First-principles data

Ni on W's site beside a vacancy of Se in free-standing monolayer 2H-WSe2 by rev-vdW-DF2 (remark: such values missed their lab check) => transition level above valence band (+1/0) 0.08 eV, transition level below conduction band (+1/0) 1.52 eV, transition level relative to the vacuum level (+1/0) -5.23 eV, transition level above valence band (0/-1) 1.19 eV, transition level below conduction band (0/-1) 0.41 eV, transition level relative to the vacuum level (0/-1) -4.12 eV